Computed values

AlMeCl2 adsorbed on bare C54-TiSi2(001), coverage 0.64 per nm², intact / rev-vdW-DF2 (remark: the thin slab distorts; the surface is metastable, as it has a lower form; at best metastable, as a reacted form is lower in r2SCAN+rVV10) / shortest Cl-Ti bond length between adsorbate and surface 2.53 Å
NbCl5 adsorbed on the clean TiN(100) surface, coverage 0.86 × 10¹⁴ cm⁻², molecular state / rev-vdW-DF2 / shortest Cl-Ti bond length between adsorbate and surface 2.45 Å
PCl3 adsorbed on the clean anatase TiO2(101) surface, coverage 0.86 × 10¹⁴ cm⁻², molecular state / r2SCAN+rVV10 (remark: at best metastable, as a reacted form is lower in r2SCAN+rVV10) / shortest Cl-Ti bond length between adsorbate and surface 2.95 Å / largest change in P-Cl bond length on adsorption 0.035 Å